DFT results

crystal	space group	method	states at the Fermi level [per eV per atom]
Au2CuPd	P4/mmm	r2SCAN	0.30
AlNi2Si3	C2221	r2SCAN	0.16
PS2Sc6	C2/m	r2SCAN	0.57
TlMn3Br8	R-3m	r2SCAN+U+rVV10	0.26
ZrV2Pd9	R-3m	r2SCAN	0.56
InMnPd2	P4/mmm	r2SCAN	0.37
InNSnSr2	P21/m	r2SCAN+rVV10	0.041
AuFr	Cmcm	r2SCAN	0.014
CS4Sc5	I4/m	r2SCAN	0.44
In2Pd4Zn3	C2/m	r2SCAN	0.27
Pd7Sb3	C2/m	r2SCAN	0.44
Mn6Co5Pt	Immm	r2SCAN	0.74
Cu3RuZn4	P4/mmm	r2SCAN	0.36
GeNiSn	Pnma	r2SCAN	0.37
CaMgSrZn	F-43m	r2SCAN	0.79
CaPd2Sn4Sr	Amm2	r2SCAN	0.32